Formula & Symmetry & System & Theory & Remark & Mean electron mass [m_e] \\
\hline
Hf2ZrGeO8 & No. 111 & - & LAK & - & 1.78 \\
C18H4Cl4As4S4 & No. 2 & uniaxial [001] strain of -1.5% & HSE06+D3(BJ) & - & 3.06 \\
Li3YAs2 & No. 164 & lattice parameters set to Li3AcAs2 values & r²SCAN+SOC & - & 0.42 \\
Rb2TaSBr5 & I4mm & on the lattice of Cs2TaSBr5 & r2SCAN & doubtful & 1.53 \\
PbH3BrClF & Pnma & on the lattice of SnH3BrClF & r²SCAN+D3(BJ) & - & 1.73 \\
MgPb4SSe4 & I4/m & -1% biaxial strain in the (001) plane & SG4 & - & 0.19 \\
Hf2CN4 & No. 164 & ε_biax = +3% in the (0001) plane, all other strains zero & r2SCAN & - & 0.87 \\
K5AuO2Se & No. 123 & - & r2SCAN & - & 0.92 \\